Calculated properties

HSE06 hybrid DFT predicts that Nb4Au [Fmmm] has a density of states within about 0.2 eV of the Fermi level of 0.726 states/eV per atom.